Computed values

formula	system	theory	remark	result
a-MoO3 surface (4.1 OH nm⁻²) representing the native oxide of molybdenum	reaction O-H* + Hf(MeCp)2Me(OMe) → O-Hf(MeCp)2Me* + MeOH (Hf(MeCp)2Me(OMe) = methoxo(methyl)bis(methylcyclopentadienyl)hafnium), simulation cell cross-section 1.46 nm²	HSE06-D3(BJ)//r2SCAN+rVV10	r2SCAN+rVV10 missed its lab check on barriers; a lower, reacted state exists; an electron probably moves on adsorption; from a constrained structure, not a true saddle; one patch of a glass that a learned potential made	activation barrier (from the adsorbed state) 0.10 eV
otherwise H-covered Si(001)-2×1	reaction Si2H5* → SiH* + SiH4(g) (elimination from an adsorbed fragment; the group's SiH3 leaves with one of its own H atoms) at the two atoms of one dimer (Si-Si2H5 and Si-H), 2.36 nm² cell	RPBE//r2SCAN+rVV10	not checked against measurements	activation barrier 1.95 eV; reverse barrier (from the adsorbed products) -0.04 eV; overall barrier (largest rise from any state to a later one, desorption included) 1.98 eV
amorphous Al2O3 with 7.2 OH/nm²	reaction O-H* + Ta(NMe2)5 → O-Ta(NMe2)4* + HNMe2 (Ta(NMe2)5 = pentakis(dimethylamido)tantalum), simulation cell cross-section 1.11 nm²	rev-vdW-DF2//r2SCAN+rVV10	r2SCAN+rVV10 missed its lab check on barriers; crowded by its periodic images; includes a rearrangement of the surface; one patch of a glass that a learned potential made; other bonds change too; the slab has a lower form	activation barrier (from the adsorbed state) 0.29 eV
clean Ge(001)-2×1, strained by −1.5% in its plane	reaction SiHCl3(g) → SiHCl2* + Cl* (dissociative adsorption; the two halves go to the two atoms of one dimer) at whichever two nearby dimer atoms give the lowest path (bare Ge and bare Ge), 2.48 nm² cell	RPBE//r2SCAN+rVV10	r2SCAN+rVV10 missed its lab check on barriers	activation barrier (from the adsorbed state) 0.55 eV; transition-state energy (relative to the separated reactants) 0.72 eV; reverse barrier 1.33 eV; overall barrier (largest rise from any state to a later one) 0.72 eV